| Crystal | Space group | Functional | Result |
|---|---|---|---|
| Cu6GaSi | P-6m2 | r2SCAN | nearest neighbours (Cu–Si) 2.54 Å; nearest neighbours (Cu–Cu) 2.55 Å; nearest neighbours (Cu–Ga) 2.55 Å |
| CaMg$_9$Au$_2$ | I4$_1$/amd, No. 141 | r2SCAN | nearest neighbours (Mg–Au) 2.84 Å; nearest neighbours (Mg–Mg) 2.92 Å; nearest neighbours (Ca–Mg) 3.65 Å |
| NiRh$_2$Ir | P4mm, No. 99 | r2SCAN | nearest neighbours (Ni–Ir) 2.57 Å; nearest neighbours (Ni–Rh) 2.57 Å; nearest neighbours (Rh–Ir) 2.68 Å |
| Ba$_3$Ag$_2$In$_3$ | Cmcm, No. 63 | r2SCAN | nearest neighbours (Ag–In) 2.90 Å; nearest neighbours (Ba–Ag) 3.44 Å; nearest neighbours (Ba–In) 3.46 Å |
| SrScPd$_2$Al$_4$ | Amm2, No. 38 | r2SCAN | nearest neighbours (Pd–Al) 2.52 Å; nearest neighbours (Sc–Pd) 2.80 Å; nearest neighbours (Sr–Pd) 2.83 Å |
| Rb$_3$La$_2$NpS$_6$ | C2/m, No. 12 | r²SCAN+rVV10 | nearest neighbours (Np–S) 2.85 Å; nearest neighbours (La–S) 2.90 Å; nearest neighbours (Rb–S) 3.34 Å |
| LaNi$_4$Cu$_8$ | I4/mmm, No. 139 | r2SCAN | nearest neighbours (Ni–Ni) 2.39 Å; nearest neighbours (Ni–Cu) 2.41 Å; nearest neighbours (Cu–Cu) 2.44 Å; nearest neighbours (La–Cu) 2.96 Å |
| Ni$_5$RuAl$_6$ | Cmmm, No. 65 | r2SCAN | nearest neighbours (Ni–Al) 2.46 Å; nearest neighbours (Ru–Al) 2.52 Å |
| Zn$_2$AsCl | I$\bar{4}$2d, No. 122 | r2SCAN | nearest neighbours (Zn–As) 2.36 Å; nearest neighbours (Zn–Cl) 2.61 Å |
| Ba2EuPuO6 | P21/c | r²SCAN+U | nearest neighbours (Pu–O) 2.14 Å; nearest neighbours (Eu–O) 2.30 Å; nearest neighbours (Ba–O) 2.69 Å |
| Mn$_2$ZnIn | P4/mmm, No. 123 | r2SCAN | nearest neighbours (Mn–In) 2.83 Å; nearest neighbours (Mn–Zn) 2.83 Å |
| Y2Co2Ge2C | C2/m | r2SCAN | nearest neighbours (Co–C) 1.76 Å; nearest neighbours (Co–Ge) 2.36 Å; nearest neighbours (Y–C) 2.58 Å |
| CaMg$_6$Ag$_4$ | P$\bar{6}$m2, No. 187 | r2SCAN | nearest neighbours (Mg–Ag) 2.71 Å; nearest neighbours (Ca–Mg) 3.51 Å |
| Co$_{21}$Ga$_2$B$_6$ | Fm$\bar{3}$m, No. 225 | r2SCAN | nearest neighbours (Co–B) 2.05 Å; nearest neighbours (Co–Co) 2.34 Å; nearest neighbours (Co–Ga) 2.37 Å |
| LiBaRh$_2$As$_2$ | P$\bar{3}$m1, No. 164 | r2SCAN | nearest neighbours (Rh–As) 2.42 Å; nearest neighbours (Li–Rh) 2.61 Å; nearest neighbours (Ba–As) 3.33 Å |
| Cs$_2$AgNpI$_6$ | P$\bar{3}$m1, No. 164 | r²SCAN+U | nearest neighbours (Ag–I) 3.08 Å; nearest neighbours (Np–I) 3.12 Å; nearest neighbours (Cs–I) 4.27 Å |